Calculated properties

According to PBEsol on HSE06 geometries, a vacancy on the Al sublattice paired with a Zn substitutional on Al in wurtzite AlN (charge state -1, total spin 3/2, point group approx. Cs) has a spin population summed over all Al atoms of 0.07 electrons, a spin population summed over all N atoms of 2.90 electrons and a spin population summed over all Zn atoms of 0.03 electrons.
At the HSE06 level, F on O's site next to N on O's site in alpha-Al2O3 (R-3c) (charge +1, spin 1/2, about C1 symmetry) shows a spin population summed over all Al atoms of 0.03 electrons, a spin population summed over all F atoms of 0.00 electrons, a spin population summed over all N atoms of 0.81 electrons and a spin population summed over all O atoms of 0.15 electrons.